Calculated properties

With r2SCAN meta-GGA, we obtain for a-Te₀.₆₄Ge₀.₁₇Si₀.₁₄Sb₀.₀₅ (remark: a learned potential made the glass) a static k value of 18.997.
With r2SCAN meta-GGA, we obtain for a-Si₀.₄₂La₀.₃₄Al₀.₂₄Ox (remark: a learned potential made the glass) a static k value of 11.312.
With r2SCAN meta-GGA, we obtain for a-Sn₀.₆₉W₀.₁₆Zn₀.₁₅Ox (remark: a learned potential made the glass) a static k value of 13.436.
Calculations on a-Si₀.₆₈B₀.₂₂Mg₀.₁Ox with r2SCAN meta-GGA (remark: a learned potential made the glass) yield a static k value of 4.340.
With r2SCAN meta-GGA, we obtain for a-Ge₀.₄₆Zn₀.₃₄Ti₀.₂Ox (remark: a learned potential made the glass) a static k value of 11.982.
Calculations on a-In₀.₅₅Zn₀.₃₅W₀.₁Ox with r2SCAN meta-GGA (remark: a learned potential made the glass) yield a static k value of 17.013.
Calculations on a-Al₀.₉₃Ti₀.₀₇Ox with r2SCAN meta-GGA (remark: a learned potential made the glass) yield a static k value of 8.931.
With r2SCAN meta-GGA, we obtain for a-Ti₀.₅₁Zr₀.₂₄Nb₀.₂La₀.₀₅Ox (remark: a learned potential made the glass) a static k value of 26.718.
With r2SCAN meta-GGA, we obtain for a-Al₀.₅₁La₀.₃₃Ta₀.₁₆Ox (remark: a learned potential made the glass) a static k value of 15.116.
With r2SCAN meta-GGA, we obtain for a-Ti₀.₆₂Ta₀.₂₆Al₀.₀₆Zr₀.₀₆Ox (remark: a learned potential made the glass) a static k value of 23.390.
With r2SCAN meta-GGA, we obtain for a-Al₀.₄₆Hf₀.₁₉La₀.₁₈Zr₀.₁₇Ox (remark: a learned potential made the glass) a static k value of 17.211.
Calculations on a-S₀.₅₇Se₀.₃₁As₀.₁₂ with r2SCAN meta-GGA (remark: a learned potential made the glass) yield a static k value of 6.636.
Calculations on a-S₀.₄₈Te₀.₂₇Ge₀.₂₅ with r2SCAN+rVV10 (remark: a learned potential made the glass) yield an ε_static of 10.5.
Calculations on a-La₀.₄₇Sr₀.₃Al₀.₁₂Si₀.₁₁Ox with r2SCAN meta-GGA (remark: a learned potential made the glass) yield a static k value of 19.001.
Calculations on a-Ta₀.₇₉Si₀.₂₁Ox with r2SCAN meta-GGA (remark: a learned potential made the glass) yield a static k value of 14.664.
With r2SCAN meta-GGA, we obtain for a-Hf₀.₅₅Al₀.₃₇Ti₀.₀₈Ox (remark: a learned potential made the glass) a static k value of 16.061.
Calculations on a-Si₀.₆₆Al₀.₂₂La₀.₁₂Ox with r2SCAN meta-GGA (remark: a learned potential made the glass) yield a static k value of 7.102.
With r2SCAN meta-GGA, we obtain for a-In₀.₇₅Si₀.₂₅Ox (remark: a learned potential made the glass) a static k value of 12.257.
With r2SCAN meta-GGA, we obtain for a-Al₀.₆₅P₀.₂₂K₀.₀₈Ca₀.₀₅Ox (remark: a learned potential made the glass) a static k value of 7.279.
With r2SCAN meta-GGA, we obtain for a-Ta₀.₈₈Ba₀.₁₂Ox (remark: a learned potential made the glass) a static k value of 17.236.
With r2SCAN meta-GGA, we obtain for amorphous La45Si34Al21 oxide (remark: a learned potential made the glass) a static k value of 14.427.
With r2SCAN meta-GGA, we obtain for amorphous hafnium aluminum oxynitride (Hf₀.₅₉Al₀.₄₁O₁.₂₁₈N₀.₃₈₅) (remark: a learned potential made the glass) a static k value of 16.480.
Calculations on amorphous In41Sn30Mg17Ge12 oxide with r2SCAN meta-GGA (remark: a learned potential made the glass) yield a static k value of 15.326.
With r2SCAN meta-GGA, we obtain for a-Ti₀.₅₆Ge₀.₃₁Al₀.₀₇La₀.₀₆Ox (remark: a learned potential made the glass) a static k value of 17.298.
With r2SCAN meta-GGA, we obtain for amorphous zirconium titanium oxide (Ti/(Zr+Ti) = 0.16) (remark: a learned potential made the glass) a static k value of 24.721.
Calculations on a-SiNH (atomic ratio Si:N:H = 30:32:38, density 2.031 g/cm³) with r2SCAN meta-GGA (remark: a learned potential made the glass) yield a static k value of 5.375.
With r2SCAN meta-GGA, we obtain for a-Hf₀.₇₇Ge₀.₀₉Ta₀.₀₉Si₀.₀₅Ox (remark: a learned potential made the glass) a static k value of 17.393.
With r2SCAN meta-GGA, we obtain for amorphous As26Si23Te51 (remark: a learned potential made the glass) a static k value of 14.672.
With r2SCAN meta-GGA, we obtain for amorphous Zn55In16Sn15Si14 oxide (remark: a learned potential made the glass) a static k value of 12.621.
Calculations on a-Al₀.₅₁Ge₀.₂₈Zr₀.₂₁Ox with r2SCAN meta-GGA (remark: a learned potential made the glass) yield a static k value of 10.674.
With r2SCAN meta-GGA, we obtain for amorphous silicon aluminum oxynitride (Si₀.₉₄Al₀.₀₆O₀.₂₆₆N₁.₁₃₆) (remark: a learned potential made the glass) a static k value of 8.064.
With r2SCAN meta-GGA, we obtain for amorphous silicon aluminum lanthanum oxynitride (Si₀.₆₆Al₀.₁₈La₀.₁₆O₀.₅₇₉N₀.₈₃₄) (remark: a learned potential made the glass) a static k value of 10.529.